DFT results

Within DFT (r2SCAN), SrRu2Te5 (strontium ruthenium telluride) (space group Pmn2_1, no. 31) is found to have an atomic volume of 26.8 A^3/atom.
Within DFT (r2SCAN), Na3Mn2P3 (space group P21/c) is found to have an atomic volume of 19.4 A^3/atom.